DFT results

PbCs<sub>2</sub>Br<sub>3</sub>Cl (Immm, #71) | r2SCAN shifted to the HSE06 gap + SOC | calculated blueshift of the absorption onset from the bandgap: 0.00 eV | direct absorption edge (α = 10 μm⁻¹): 3.44 eV | α at 589 nm (direct transitions only): 3.5 per μm | ideal solar cell efficiency for a 0.5 μm thick absorber with direct absorption only: 21.2 %
TaMgF<sub>6</sub> (C2/m, #12) | r2SCAN shifted to the HSE06 gap | calculated blueshift of the absorption onset from the bandgap: 0.14 eV | direct absorption edge (α = 10 μm⁻¹): 8.70 eV | α at 589 nm (direct transitions only): 0.00 per μm | ideal solar cell efficiency for a 0.5 μm thick absorber with direct absorption only: 3.1 %
KHC<sub>5</sub>O<sub>4</sub>S<sub>2</sub> (P2<sub>1</sub>/c, #14) | r2SCAN+rVV10 shifted to the HSE06 gap | calculated blueshift of the absorption onset from the bandgap: 0.00 eV | direct absorption edge (α = 10 μm⁻¹): 3.77 eV | α at 589 nm (direct transitions only): 3.0 per μm | ideal solar cell efficiency for a 0.5 μm thick absorber with direct absorption only: 23.6 %
TmTb<sub>3</sub>Li<sub>4</sub>Se<sub>8</sub> (R-3m, #166) | r2SCAN shifted to the HSE06 gap (remark: 4f levels left out) | calculated blueshift of the absorption onset from the bandgap: 1.12 eV | direct absorption edge (α = 10 μm⁻¹): 3.50 eV | α at 589 nm (direct transitions only): 0.00 per μm | ideal solar cell efficiency for a 0.5 μm thick absorber with direct absorption only: 1.6 %
NaBiPaS4 (Imma) | r2SCAN+rVV10 shifted to the HSE06 gap | calculated blueshift of the absorption onset from the bandgap: 0.14 eV | direct absorption edge (α = 10 μm⁻¹): 4.47 eV | α at 589 nm (direct transitions only): 0.00 per μm | ideal solar cell efficiency for a 0.5 μm thick absorber with direct absorption only: 14.1 %
InAg<sub>5</sub>F<sub>8</sub> (C2/m, #12) | r2SCAN shifted to the HSE06 gap | calculated blueshift of the absorption onset from the bandgap: 0.40 eV | direct absorption edge (α = 10 μm⁻¹): 5.64 eV | α at 589 nm (direct transitions only): 0.00 per μm | ideal solar cell efficiency for a 0.5 μm thick absorber with direct absorption only: 8.3 %
Y<sub>2</sub>LaK<sub>3</sub>Te<sub>6</sub> (C2/m, #12) | r2SCAN shifted to the HSE06 gap + SOC | calculated blueshift of the absorption onset from the bandgap: 0.83 eV | direct absorption edge (α = 10 μm⁻¹): 2.77 eV | α at 589 nm (direct transitions only): 0.00 per μm | ideal solar cell efficiency for a 0.5 μm thick absorber with direct absorption only: 6.9 %
Ag<sub>2</sub>BaSiTe<sub>2</sub>S<sub>2</sub> (Fmm2, #42) | r2SCAN+rVV10 shifted to the HSE06 gap | calculated blueshift of the absorption onset from the bandgap: 0.77 eV | direct absorption edge (α = 10 μm⁻¹): 3.08 eV | α at 589 nm (direct transitions only): 0.071 per μm | ideal solar cell efficiency for a 0.5 μm thick absorber with direct absorption only: 9.5 %
PdRbCsSe<sub>2</sub> (Imm2, #44) | r2SCAN+rVV10 shifted to the HSE06 gap | calculated blueshift of the absorption onset from the bandgap: 0.74 eV | direct absorption edge (α = 10 μm⁻¹): 2.96 eV | α at 589 nm (direct transitions only): 0.00 per μm | ideal solar cell efficiency for a 0.5 μm thick absorber with direct absorption only: 7.8 %
ZrCuTlSe<sub>2</sub>S (Cmcm, #63) | r2SCAN shifted to the HSE06 gap | calculated blueshift of the absorption onset from the bandgap: 0.16 eV | direct absorption edge (α = 10 μm⁻¹): 2.31 eV | α at 589 nm (direct transitions only): 8.1 per μm | ideal solar cell efficiency for a 0.5 μm thick absorber with direct absorption only: 28.9 %
VTaTiO<sub>6</sub> (P4<sub>2</sub>nm, #102) | r2SCAN+U shifted to the HSE06 gap | calculated blueshift of the absorption onset from the bandgap: 0.12 eV | direct absorption edge (α = 10 μm⁻¹): 3.21 eV | α at 589 nm (direct transitions only): 0.00 per μm | ideal solar cell efficiency for a 0.5 μm thick absorber with direct absorption only: 6.8 %
IrCa<sub>2</sub>K<sub>3</sub>O<sub>6</sub> (C2/m, #12) | r2SCAN shifted to the HSE06 gap | calculated blueshift of the absorption onset from the bandgap: 0.02 eV | direct absorption edge (α = 10 μm⁻¹): 1.75 eV | α at 589 nm (direct transitions only): 0.36 per μm | ideal solar cell efficiency for a 0.5 μm thick absorber with direct absorption only: 15.9 %